Calculations on one triplet O2 molecule in Si₄₀O₇₀ model of amorphous SiOₓ with x = 1.75 (site of lowest insertion energy in one supercell, nearest atom of the unperturbed glass 2.97 Å from its center, tightest contact O–O 3.02 Å, thermal motion neglected) with r2SCAN+rVV10 (remark: the glass is a bond-switching model; the search can miss sites where the gas takes an electron or reacts) yield a harmonic wavenumber of the guest with the glass held still (highest mode) of 1630 cm-1, a harmonic wavenumber of the guest with the glass held still (2nd highest mode) of 110 cm-1, a harmonic wavenumber of the guest with the glass held still (3rd highest mode) of 90 cm-1, a harmonic wavenumber of the guest with the glass held still (4th highest mode) of 80 cm-1, a harmonic wavenumber of the guest with the glass held still (5th highest mode) of 70 cm-1 and a harmonic wavenumber of the guest with the glass held still (6th highest mode) of 30 cm-1. With r2SCAN+rVV10, we obtain for one CH4 molecule in As₂Se₃ in the amorphous state (single-cell bottleneck, center-to-nearest-atom distance 2.43 Å in the pristine glass, closest approach 2.44 Å between H and Se, evaluated at the transition state) (remark: a learned potential made the glass; a lower path may be missing) a harmonic wavenumber of the guest with the glass held still (highest mode) of 3150 cm-1, a harmonic wavenumber of the guest with the glass held still (2nd highest mode) of 3120 cm-1, a harmonic wavenumber of the guest with the glass held still (3rd highest mode) of 3110 cm-1, a harmonic wavenumber of the guest with the glass held still (4th highest mode) of 2990 cm-1, a harmonic wavenumber of the guest with the glass held still (5th highest mode) of 1520 cm-1 and a harmonic wavenumber of the guest with the glass held still (6th highest mode) of 1510 cm-1. Calculations on one Ar atom in TiSi₂O₆ in the amorphous state (at one cell's bottleneck, in a ring of 2 Ti, 4 Si and 6 O atoms, centred 2.19 Å from the nearest atom of the undisturbed glass, closest contact Ar to O 2.67 Å, at the transition state) with r2SCAN+rVV10 (remark: a learned potential made the glass; bonds of the glass change) yield a harmonic wavenumber of the guest with the glass held still (highest mode) of 250 cm-1 and a harmonic wavenumber of the guest with the glass held still (2nd highest mode) of 190 cm-1. Calculations on one H2O molecule in Y₂Si₂O₇ in the amorphous state (most stable site in a single supercell, center 2.55 Å from the nearest unperturbed host atom, shortest guest–host distance d(H–O) = 1.66 Å, static) with r2SCAN+rVV10 (remark: a learned potential made the glass; for the intact gas, which may also react with the glass) yield a harmonic wavenumber of the guest with the glass held still (highest mode) of 3380 cm-1, a harmonic wavenumber of the guest with the glass held still (2nd highest mode) of 3110 cm-1, a harmonic wavenumber of the guest with the glass held still (3rd highest mode) of 1590 cm-1, a harmonic wavenumber of the guest with the glass held still (4th highest mode) of 910 cm-1, a harmonic wavenumber of the guest with the glass held still (5th highest mode) of 790 cm-1 and a harmonic wavenumber of the guest with the glass held still (6th highest mode) of 730 cm-1. With r2SCAN+rVV10, we obtain for one He atom in amorphous LaAlO3 (at one cell's bottleneck, in a ring of 3 Al, 1 La and 4 O atoms, centred 2.04 Å from the nearest atom of the undisturbed glass, closest contact He to O 2.20 Å, at the transition state) (remark: a learned potential made the glass) a harmonic wavenumber of the guest with the glass held still (highest mode) of 730 cm-1 and a harmonic wavenumber of the guest with the glass held still (2nd highest mode) of 540 cm-1. With r2SCAN+rVV10, we obtain for one Ne atom in GeSe₂ in the amorphous state (most stable site in a single supercell, center 3.33 Å from the nearest unperturbed host atom, shortest guest–host distance d(Ne–Se) = 3.34 Å, static) (remark: a learned potential made the glass) a harmonic wavenumber of the guest with the glass held still (highest mode) of 80 cm-1, a harmonic wavenumber of the guest with the glass held still (2nd highest mode) of 60 cm-1 and a harmonic wavenumber of the guest with the glass held still (3rd highest mode) of 50 cm-1. Calculations on one triplet O2 molecule in La₂Si₂O₇ in the amorphous state (at the saddle point for passage through one cell's bottleneck, whose centre lies 1.36 Å from the closest atom of the undistorted glass network, closest approach 2.51 Å between O and O) with r2SCAN+rVV10 (remark: a learned potential made the glass; bonds of the glass change; the search can miss sites where the gas takes an electron or reacts; a lower path may be missing) yield a harmonic wavenumber of the guest with the glass held still (highest mode) of 1340 cm-1, a harmonic wavenumber of the guest with the glass held still (2nd highest mode) of 310 cm-1, a harmonic wavenumber of the guest with the glass held still (3rd highest mode) of 290 cm-1, a harmonic wavenumber of the guest with the glass held still (4th highest mode) of 240 cm-1 and a harmonic wavenumber of the guest with the glass held still (5th highest mode) of 170 cm-1. With r2SCAN+rVV10, we obtain for one H2O molecule in MgAl₂O₄ in the amorphous state (most stable site in a single supercell, center 2.02 Å from the nearest unperturbed host atom, shortest guest–host distance d(H–O) = 1.50 Å, static) (remark: a learned potential made the glass; bonds of the glass change; for the intact gas, which may also react with the glass) a harmonic wavenumber of the guest with the glass held still (highest mode) of 3620 cm-1, a harmonic wavenumber of the guest with the glass held still (2nd highest mode) of 2580 cm-1, a harmonic wavenumber of the guest with the glass held still (3rd highest mode) of 1520 cm-1, a harmonic wavenumber of the guest with the glass held still (4th highest mode) of 1120 cm-1, a harmonic wavenumber of the guest with the glass held still (5th highest mode) of 780 cm-1 and a harmonic wavenumber of the guest with the glass held still (6th highest mode) of 670 cm-1. Calculations on one Ar atom in amorphous Sc2O3 (at one cell's bottleneck, in a ring of 4 Sc and 4 O atoms, centred 1.71 Å from the nearest atom of the undisturbed glass, closest contact Ar to O 2.35 Å, at the transition state) with r2SCAN+rVV10 (remark: a learned potential made the glass; bonds of the glass change; a lower path may be missing) yield a harmonic wavenumber of the guest with the glass held still (highest mode) of 320 cm-1 and a harmonic wavenumber of the guest with the glass held still (2nd highest mode) of 260 cm-1. With r2SCAN+rVV10, we obtain for one NH3 molecule in Si₄₄O₆₆ model of amorphous SiOₓ with x = 1.5 (most stable site in a single supercell, center 2.84 Å from the nearest unperturbed host atom, shortest guest–host distance d(H–O) = 2.22 Å, static) (remark: the glass is a bond-switching model) a harmonic wavenumber of the guest with the glass held still (7th highest mode) of 470 cm-1, a harmonic wavenumber of the guest with the glass held still (8th highest mode) of 380 cm-1, a harmonic wavenumber of the guest with the glass held still (9th highest mode) of 200 cm-1, a harmonic wavenumber of the guest with the glass held still (10th highest mode) of 160 cm-1 and a harmonic wavenumber of the guest with the glass held still (11th highest mode) of 150 cm-1. With r2SCAN+rVV10, we obtain for one triplet O2 molecule in Nb₂O₅ in the amorphous state (at one cell's bottleneck, in a ring of 8 Nb and 8 O atoms, centred 1.94 Å from the nearest atom of the undisturbed glass, closest contact O to O 2.37 Å, at the transition state) (remark: a learned potential made the glass; bonds of the glass change; the search can miss sites where the gas takes an electron or reacts; a lower path may be missing) a harmonic wavenumber of the guest with the glass held still (highest mode) of 1610 cm-1, a harmonic wavenumber of the guest with the glass held still (2nd highest mode) of 310 cm-1, a harmonic wavenumber of the guest with the glass held still (3rd highest mode) of 270 cm-1, a harmonic wavenumber of the guest with the glass held still (4th highest mode) of 160 cm-1 and a harmonic wavenumber of the guest with the glass held still (5th highest mode) of 130 cm-1. Calculations on one Ne atom in amorphous HfAl2O5 (at one cell's bottleneck, in a ring of 3 Al, 1 Hf and 4 O atoms, centred 2.01 Å from the nearest atom of the undisturbed glass, closest contact Ne to O 2.18 Å, at the transition state) with r2SCAN+rVV10 (remark: a learned potential made the glass; bonds of the glass change) yield a harmonic wavenumber of the guest with the glass held still (highest mode) of 460 cm-1 and a harmonic wavenumber of the guest with the glass held still (2nd highest mode) of 370 cm-1. Calculations on one N2 molecule in TiO₂ in the amorphous state (most stable site in a single supercell, center 2.21 Å from the nearest unperturbed host atom, shortest guest–host distance d(N–O) = 2.34 Å, static) with r2SCAN+rVV10 (remark: a learned potential made the glass) yield a harmonic wavenumber of the guest with the glass held still (highest mode) of 2460 cm-1, a harmonic wavenumber of the guest with the glass held still (2nd highest mode) of 370 cm-1, a harmonic wavenumber of the guest with the glass held still (3rd highest mode) of 280 cm-1, a harmonic wavenumber of the guest with the glass held still (4th highest mode) of 240 cm-1, a harmonic wavenumber of the guest with the glass held still (5th highest mode) of 120 cm-1 and a harmonic wavenumber of the guest with the glass held still (6th highest mode) of 90 cm-1. Calculations on one Xe atom in Si₄O₅N₂ in the amorphous state (at one cell's bottleneck, in a ring of 8 Si, 1 N and 7 O atoms, centred 1.84 Å from the nearest atom of the undisturbed glass, closest contact Xe to O 2.61 Å, at the transition state) with r2SCAN+rVV10 (remark: a learned potential made the glass) yield a harmonic wavenumber of the guest with the glass held still (highest mode) of 200 cm-1 and a harmonic wavenumber of the guest with the glass held still (2nd highest mode) of 150 cm-1.